DFT results

r2SCAN gives a Ta atom occupying a Ti lattice site (site 2 of 2) in Hf1 O8 Ti2 Zr1 (P2) (1 in 4) (remark: doubtful) a substitution energy of 1.39 eV.
r2SCAN gives an O atom occupying a N lattice site (next to 1 In, 2 Sc and 3 Y) in In1 N4 Sc1 Y2 (I-4m2) (1 in 16) (remark: doubtful: it includes the strain energy of another functional's geometry) a substitution energy of -2.65 eV.
LDA gives In substituting for Sn (site 2 of 2) in Sn3GeO8 (Cmmm) (1 in 6) (remark: doubtful: it includes the strain energy of another functional's geometry) a substitution energy of 2.01 eV.
r2SCAN predicts that a Ga atom occupying a Sn lattice site in Cu2 S4 Sn1 Zn1 (I-42m) (1 in 4) has a substitution energy of -0.85 eV.
PET-OMAD-S (machine-learned potential) gives a S atom occupying an As lattice site (site 2 of 3) in Al2 As3 Bi1 Ga2 (Pm) (1 in 12) a substitution energy of -0.36 eV.
PBE gives Zr substituting for Ta in TaTi3Si4 (Pmmm) (1 in 4) a substitution energy of -0.48 eV.
PBE predicts that an Al atom occupying a Si lattice site (next to 4 Ge) in Ge1 Si1 (Pm) (1 in 16) has a substitution energy of 0.31 eV.
PBE+D3 gives a Si atom occupying a Ga lattice site (site 3 of 5) in Al1 As6 Ga5 (P3m1) (1 in 20) (remark: doubtful: it includes the strain energy of another functional's geometry) a substitution energy of 1.05 eV.
PBE gives Al substituting for Ni in ScNi2 (Fd-3m) (1 in 16) a substitution energy of -0.42 eV.
PBEsol predicts that Ge substituting for As (site 2 of 2) in Al4PAs3 (Pmm2) (1 in 12) (remark: doubtful) has a substitution energy of 1.84 eV.
MACE-MPA-0 (machine-learned potential) gives a Pb atom occupying a Ge lattice site (site 1 of 3) in Ge1 Sn1 (P3m1) (1 in 12) a substitution energy of 0.54 eV.
BLYP predicts that Ti substituting for W in W2B (I4/mcm) (under -2% of biaxial strain in the (001) plane, 1 in 16) (remark: doubtful: it includes the strain energy of another functional's geometry) has a substitution energy of -1.18 eV.
PBE gives a Rb atom occupying a K lattice site in Br5 K2 Na3 (I4/mmm) (1 in 10) (remark: doubtful: it includes the strain energy of another functional's geometry) a substitution energy of 0.07 eV.
RPBE gives P substituting for Si (site 1 of 3) in 6H-SiC (P63mc) (1 in 24) (remark: doubtful: it includes the strain energy of another functional's geometry) a substitution energy of 1.94 eV.
TPSS gives an Al atom occupying a Sn lattice site (12-fold site) in Ca3 Rh4 Sn13 (Pm-3n) (1 in 26) (remark: doubtful: it includes the strain energy of another functional's geometry) a substitution energy of 0.50 eV.
PBEsol predicts that an Al atom occupying a Cd lattice site (12-fold site) in Cd13 K1 (Fm-3c) (1 in 26) has a substitution energy of 0.18 eV.